DFT results

crystal, symmetry, case, lab value, method, result
hexagonal Rb3Sb, P63/mmc, -2.4% biaxial strain in the (0001) plane, "unstrained Rb3Sb (Na3As type, P63/mmc): a = 6.28 Å; unstrained Rb3Sb (cubic): density 3.64 g/cm³ (X-ray density)", DFT-PBEsol, lattice parameter a 6.138 angstrom; length of lattice vector c 11.22 angstrom; mass per unit volume 3.432 g/cm^3; average nearest-neighbor distance 3.639 angstrom; smallest first-neighbour distance of antimony 3.544 angstrom; maximum distance from Sb to its first-shell neighbors 4.009 angstrom
Al3 As1 P2, P3m1, -, -, DFT-PBEsol, lattice parameter a 3.918 angstrom; length of lattice vector c 9.596 angstrom; mass per unit volume 2.836 g/cm^3; average nearest-neighbor distance 2.382 angstrom
Bi1 I4 Li1, Imma, (001) plane strained biaxially by +0.5%, -, DFT-r2SCAN, lattice parameter a 8.674 angstrom; cell length b 8.891 angstrom; length of lattice vector c 12.26 angstrom; mass per unit volume 5.083 g/cm^3; average nearest-neighbor distance 3.047 angstrom; smallest first-neighbour distance of bismuth 3.064 angstrom
Bi1 Sb1 Te3, -, sheet, -, DFT-PBEsol, lattice parameter a 4.290 angstrom; cell length b 23.80 angstrom; average nearest-neighbor distance 2.866 angstrom; out-of-plane distance between the outermost atoms 3.871 angstrom
C1 Mg2 Na2 S1, P4mm, -, -, DFT-PBEsol, lattice parameter a 4.083 angstrom; length of lattice vector c 6.467 angstrom; mass per unit volume 2.136 g/cm^3; average nearest-neighbor distance 2.444 angstrom; smallest first-neighbour distance of sodium 2.651 angstrom; maximum distance from Na to its first-shell neighbors 3.225 angstrom
C2 Ta1 Zr1, Pmm2, (010) plane strained biaxially by -1%, -, DFT-PBE, lattice parameter a 2.866 angstrom; cell length b 3.168 angstrom; length of lattice vector c 5.461 angstrom; mass per unit volume 9.920 g/cm^3; average nearest-neighbor distance 2.269 angstrom; smallest first-neighbour distance of tantalum 2.216 angstrom
Cr2 Fe3 In1 O9, Cmcm, -, -, PBE+U, lattice parameter a 9.845 angstrom; cell length b 5.690 angstrom; length of lattice vector c 12.12 angstrom
Ir2 Pt1 Si4 Ti1, Pm, uniaxial strain ε = -3% along [010], -, DFT-r2SCAN, lattice parameter a 5.811 angstrom; cell length b 3.573 angstrom; length of lattice vector c 6.116 angstrom; mass per unit volume 10.07 g/cm^3; average nearest-neighbor distance 2.412 angstrom; smallest first-neighbour distance of titanium 2.582 angstrom